First-principles data

crystal  symmetry  method  result
U$_{3}$Tl$_{3}$LiSe$_{8}$  R-3m  r2SCAN+rVV10  modulus of the U atomic spin moment with SO coupling 1.87 μ_B
BiAgLi$_{2}$  F-43m  r2SCAN meta-GGA  Ag 4d orbital occupancy per atom 9.9; Ag 4d-band center vs. E$_{F}$ (occupied states) -5.56 eV; Bi 6s orbital occupancy per atom 1.8; Bi 6s-band center vs. E$_{F}$ (occupied states) -11.73 eV; Bi 6p orbital occupancy per atom 4.5; Bi 6p-band center vs. E$_{F}$ (occupied states) -3.15 eV
FeY$_{6}$Te$_{2}$  P-62m  r2SCAN+rVV10  electronic density of states N(E$_{F}$) with SO coupling 0.84 per eV per atom
AuNiSr$_{2}$N  P4/mmm  r2SCAN meta-GGA  ΔH$_{f}$ -0.7 eV per atom